| crystal | symmetry | theory | result |
|---|---|---|---|
| Pd3P2S8 | P-3m1 | r2SCAN+rVV10 | one-dimensional r.m.s. amplitude of vibration of palladium atoms at 0 K 0.041 Å; one-dimensional r.m.s. amplitude of vibration of phosphorus atoms at 0 K 0.049 Å; one-dimensional r.m.s. amplitude of vibration of sulfur atoms at 0 K 0.056 Å |
| MnRb2S2 | Ibam, no. 72 | r2SCAN+rVV10 | one-dimensional r.m.s. amplitude of vibration of rubidium atoms at 0 K 0.054 Å; one-dimensional r.m.s. amplitude of vibration of manganese atoms at 0 K 0.050 Å; one-dimensional r.m.s. amplitude of vibration of sulfur atoms at 0 K 0.060 Å |
| AlFe2B2 | Cmmm, no. 65 | r²SCAN | one-dimensional r.m.s. amplitude of vibration of iron atoms at 0 K 0.036 Å; one-dimensional r.m.s. amplitude of vibration of aluminum atoms at 0 K 0.046 Å; one-dimensional r.m.s. amplitude of vibration of boron atoms at 0 K 0.053 Å |
| khatyrkite (Al2Cu) | - | r²SCAN | one-dimensional r.m.s. amplitude of vibration of copper atoms at 0 K 0.042 Å; one-dimensional r.m.s. amplitude of vibration of aluminum atoms at 0 K 0.056 Å |
| CoGd7I12 | P1, no. 1 | r2SCAN+rVV10 | one-dimensional r.m.s. amplitude of vibration of gadolinium atoms at 0 K 0.038 Å; one-dimensional r.m.s. amplitude of vibration of cobalt atoms at 0 K 0.041 Å; one-dimensional r.m.s. amplitude of vibration of iodine atoms at 0 K 0.046 Å |
| IrMgAgF6 | P-31c, no. 163 | r²SCAN | one-dimensional r.m.s. amplitude of vibration of silver atoms at 0 K 0.046 Å; one-dimensional r.m.s. amplitude of vibration of magnesium atoms at 0 K 0.055 Å; one-dimensional r.m.s. amplitude of vibration of iridium atoms at 0 K 0.033 Å; one-dimensional r.m.s. amplitude of vibration of fluorine atoms at 0 K 0.065 Å |
| ilmenite BiNaO3 | - | r²SCAN | one-dimensional r.m.s. amplitude of vibration of sodium atoms at 0 K 0.066 Å; one-dimensional r.m.s. amplitude of vibration of bismuth atoms at 0 K 0.030 Å; one-dimensional r.m.s. amplitude of vibration of oxygen atoms at 0 K 0.059 Å |
| Zr5Ga3 | P63/mcm | r²SCAN | one-dimensional r.m.s. amplitude of vibration of zirconium atoms at 0 K 0.039 Å; one-dimensional r.m.s. amplitude of vibration of gallium atoms at 0 K 0.042 Å |
| inverse spinel MgGa2O4 | Imma | r²SCAN | one-dimensional r.m.s. amplitude of vibration of magnesium atoms at 0 K 0.046 Å; one-dimensional r.m.s. amplitude of vibration of gallium atoms at 0 K 0.035 Å; one-dimensional r.m.s. amplitude of vibration of oxygen atoms at 0 K 0.050 Å |
| VNICl3 | P-1 | r2SCAN+U+rVV10 | one-dimensional r.m.s. amplitude of vibration of vanadium atoms at 0 K 0.047 Å; one-dimensional r.m.s. amplitude of vibration of nitrogen atoms at 0 K 0.064 Å; one-dimensional r.m.s. amplitude of vibration of iodine atoms at 0 K 0.049 Å; one-dimensional r.m.s. amplitude of vibration of chlorine atoms at 0 K 0.060 Å |
| MnLiK2O4 | C2/m, no. 12 | r2SCAN+U | one-dimensional r.m.s. amplitude of vibration of potassium atoms at 0 K 0.062 Å; one-dimensional r.m.s. amplitude of vibration of lithium atoms at 0 K 0.082 Å; one-dimensional r.m.s. amplitude of vibration of manganese atoms at 0 K 0.042 Å; one-dimensional r.m.s. amplitude of vibration of oxygen atoms at 0 K 0.069 Å |
| CuY2Ge4O12 | P-1, no. 2 | r²SCAN | one-dimensional r.m.s. amplitude of vibration of yttrium atoms at 0 K 0.036 Å; one-dimensional r.m.s. amplitude of vibration of copper atoms at 0 K 0.043 Å; one-dimensional r.m.s. amplitude of vibration of germanium atoms at 0 K 0.036 Å; one-dimensional r.m.s. amplitude of vibration of oxygen atoms at 0 K 0.060 Å |